crystal, space group, case, method, remark, result
Sc3Hf2TaCo6, Cmmm, on the lattice of Sc3Hf2TaIr6, HSE, -, density of states N(E) averaged over approximately EF ± 0.4 eV 0.366 states/eV per atom; spin polarisation near the Fermi level 31.26 %; largest atomic spin magnetic moment 1.679 μ_B
tetragonal Mg2Hg2ZnTe5, "I-4m2, #119", -, HSE, -, calculated minimum direct band gap 1.294 eV
monoclinic MgSnSi2O7, "C2, #5", cell parameters taken from MgTiSi2O7, GGA-PBEsol, -, E_onset (α = 10 μm⁻¹) 5.251 eV; reflectance (589 nm) 8.570 %; index of refraction n for 589 nm light 1.828; extinction coefficient κ (λ = 589 nm) 0.000; index of refraction n for 193 nm light 1.933; extinction coefficient κ (λ = 193 nm) 0.371
Ti4VIn3, I4/mmm, -, GGA-PBEsol, -, volume per atom 17.4 Å³ per atom
Ba4MgAgSn4, Cm, -, r²SCAN, -, density of states N(E) averaged over approximately EF ± 0.2 eV 0.401 states/eV per atom
trigonal Y2NOCl, "P3m1, #156", -, GGA-PBEsol, without LO-TO splitting, top zone-centre optical mode 553 cm^-1
Ir2PtNi, P4/mmm, -, HSE, doubtful: it includes the strain energy of another functional's geometry, formation energy 0.14 eV per atom
In4Ga2N3As3, P3m1, "+2.25% biaxial strain in the (0001) plane, other dimensions held", r²SCAN, -, calculated band gap 0.00 eV
Cs2AuH5, I4mm, "-3% biaxial strain in the (001) plane, other dimensions held", MS2, -, average electron effective mass 0.73 m₀
TiSiO4, I-4m2, -, sX-LDA, -, calculated band gap 3.63 eV
rhombohedral Sc2Se2Te, "R3m, #160", -, rVV10, -, bulk modulus 36 GPa
Sr4GeSeI2, P2/m, -, optB88-vdW, -, calculated band gap 0.17 eV